{"formula": "CrZrTaC3", "sg": "Imm2", "case": "(010) facet, 4.5 Å film", "xc": "PBEsol", "theoretical band gap [eV]": 0.0}
{"formula": "TiTa4C4", "sg": "I4/m", "xc": "HISS+SOC", "theoretical band gap [eV]": 0.0}
{"formula": "Ni2Cu3Al4In", "sg": "Cm", "xc": "HSE06", "theoretical band gap [eV]": 0.0}
{"formula": "ZrTi5C6", "sg": "C2/m", "case": "(010) facet, 4.6 Å film", "xc": "HISS", "theoretical band gap [eV]": 0.0}
{"formula": "CaRh2GeP", "sg": "I4mm", "xc": "HSE06", "theoretical band gap [eV]": 0.0}
{"formula": "CsCuS", "sg": "Cmcm", "xc": "PBEsol", "theoretical band gap [eV]": 1.5}
{"formula": "Al2BP3", "sg": "Imm2", "case": "(100) facet, 3.6 Å film", "xc": "LDA", "theoretical band gap [eV]": 1.9}
{"formula": "Pd6CuAs", "sg": "I4/mmm", "xc": "HSE06", "theoretical band gap [eV]": 0.0}
{"formula": "RbLi2F3", "sg": "Immm", "case": "(100) surface, 7.7 Å film", "xc": "HISS", "theoretical band gap [eV]": 8.5}
{"formula": "Ag4TeSe5", "sg": "I4/m", "case": "(110) facet, 6.2 Å film", "xc": "rMS-RPBEl", "theoretical band gap [eV]": 0.0}
{"formula": "AuSbTe", "sg": "C2/m", "xc": "HSEsol+SOC", "theoretical band gap [eV]": 0.0}
{"formula": "MgScIr2Ga2", "sg": "P-3m1", "case": "(11-20) facet, 4.3 Å film", "xc": "r²SCAN", "theoretical band gap [eV]": 0.0}
{"formula": "MgIrRhAl", "sg": "F-43m", "xc": "PBEsol", "theoretical band gap [eV]": 0.0}
{"formula": "Nb2AuC", "sg": "R3m", "case": "(11-20) facet, 7.8 Å film", "xc": "r²SCAN", "theoretical band gap [eV]": 0.0}
{"formula": "Ca2SiO4 (dicalcium silicate)", "sg": "C2/c", "case": "(010) facet, 11.0 Å film", "xc": "HISS", "theoretical band gap [eV]": 6.0}
{"formula": "TaNbS5", "sg": "C2", "xc": "LDA", "theoretical band gap [eV]": 0.3}